{"formula": "Zr3Ru(103) surface", "sg": "P4/mmm, no. 123", "xc": "r²SCAN", "work function [eV]": 3.80}
{"formula": "Ba2Ni2Cu(0001) surface", "sg": "R-3m, no. 166", "xc": "r²SCAN+rVV10", "work function [eV]": 2.81}
{"formula": "Y2W2C3(001) surface", "sg": "C2/m, no. 12", "xc": "r²SCAN", "work function [eV]": 4.48}
{"formula": "La5Ni2Cu5(30-1) surface", "sg": "C2/m, no. 12", "case": "non-spin-polarized", "xc": "r²SCAN", "work function [eV]": 2.89}
{"formula": "Mg6Pt(101) surface", "sg": "Cmcm, no. 63", "xc": "r²SCAN", "work function [eV]": 3.54}
{"formula": "YIr2Ga2", "sg": "P4/nmm", "case": "(112) surface", "xc": "r²SCAN", "work function [eV]": 4.36}
{"formula": "Ti6InBi(210) surface", "sg": "Pm-3, no. 200", "xc": "r²SCAN", "work function [eV]": 3.89}
{"formula": "Ti5GeSi2(110) surface", "sg": "Cmcm, no. 63", "xc": "r²SCAN", "work function [eV]": 4.59}